Calculated properties

formula; space group; functional; TDDFT principal electron energy-loss peak position [eV]
eta-Hf3N2; R-3m; time-dependent r2SCAN; 20.9
Nb8Li7O24; P1; time-dependent r2SCAN; 25.0